Compound	Case	Functional	Remark	Highest occupied state relative to that of the ferroelectric Pca2_1 phase (anion alignment) [eV]	CBM position referenced to the CBM of the polar Pca21 phase, using anion alignment [eV]
antipolar o-ZrO2 (Pbca) doped with 3.12 cat.% Y and with Cl on 1.56% of the anion sites	cell and ions relaxed to zero stress, single Zr31YO63Cl SQS cell	HSE06 on r²SCAN+rVV10 geometries	not checked against measurements	-0.12	-0.08
antipolar orthorhombic (Pbca) HfO2 co-doped with 3.12 cat.% Y and 3.12 cat.% V	cell and ions relaxed to zero stress, single Hf30YVO64 SQS cell	HSE06 on r²SCAN+rVV10 geometries	not checked against measurements	-0.16	-0.11
antipolar orthorhombic (Pbca) Hf0.5Zr0.5O2 co-doped with 6.25 cat.% Ba and 12.5 cat.% Nb	cell and ions relaxed to zero stress, single Hf13Zr13Nb4Ba2O64 SQS cell	HSE06 on r²SCAN+rVV10 geometries	not checked against measurements	0.02	-0.06
tetragonal P42/nmc HfO2 with Ca and Nb substituting 6.25% and 12.5% of the cations, respectively	cell and ions relaxed to zero stress, single Hf26Nb4Ca2O64 SQS cell	HSE06 on r²SCAN+rVV10 geometries	not checked against measurements; the tetragonal cell is distorted, and is tetragonal only on average	-0.06	0.02